Calculations on hexagonal ordered ZrAgAl0.5Ga0.5 (space group P-6m2, #187) with LDA (remark: doubtful: it includes the strain energy of another functional's geometry) yield a ΔH_mix relative to ZrAgAl (P-6m2) and ZrAgGa (P-6m2) of -0.921 meV/atom.